First-principles data

Q: What does a mean-field microkinetic model on r2SCAN+rVV10//rev-vdW-DF2 (worse than guessing on published processes) give for the RhCp(C2H4)2/H2O thermal ALD process for Rh on Rh(111) (doses: 10 Pa for 2 s then 100 Pa for 10 s, with 5 s purges) (remark: this model missed its lab check; the model has no sink for the precursor's carbon, so any that stays limits growth; the slab's lower magnetic state isn't used; no growth of Rh, with solid C favoured; that may be false, as this functional puts deposition too far uphill)?
A: The net growth per cycle of rhodium at a deposition temperature of 100 °C is 0.00 atoms/nm², the net growth per cycle of rhodium at a deposition temperature of 200 °C is 0.00 atoms/nm² and the net growth per cycle of rhodium at a deposition temperature of 300 °C is 0.00 atoms/nm².